{"formula": "BN", "sg": "F-43m", "case": "vacancy of B, charge 0, spin 3/2, about Td symmetry, nucleus: B with 4 N at 1.52 to 1.58 Å, 1.52 Å from the atom with the most spin, mean of 12 alike", "xc": "DD-PBE0 on HSE06 geometries", "a_iso(¹¹B) [MHz]": -5.56, "b(¹¹B) (A∥ = a + 2b) [MHz]": 1.00, "net spin within the atom's Voronoi cell [electrons]": -0.004}